Within r2SCAN on HSE06 geometries, the point defect V_In in bixbyite In₂O₃ (charge 0, spin 1/2, on the In site with 6 O at a mean 2.19 Å, about C2 symmetry, nucleus: In with 6 O at 2.13 to 2.47 Å, 2.47 Å from the atom with the most spin, mean of 2 alike) (remark: the isotropic part lacks core polarization) is found to have an A_iso(¹¹⁵In) of -37.7 MHz and a ¹¹⁵In dipolar hyperfine coupling T (A∥ = A_iso + 2T) of 0.49 MHz.

Within r2SCAN on HSE06 geometries, S on O's site in InGaZnO4 [P2/m] (Ga and Zn ordered in rows, charge +1, spin 1/2, on the O site with 2 Ga and 2 Zn at a mean 2.03 Å, about Cs symmetry, nucleus: In with 6 O at 2.14 to 2.24 Å, 4.64 Å from the atom with the most spin, mean of 2 alike) (remark: this charge is never the stable one; the isotropic part lacks core polarization) is found to have an A_iso(¹¹⁵In) of -28.4 MHz and a ¹¹⁵In dipolar hyperfine coupling T (A∥ = A_iso + 2T) of 0.71 MHz.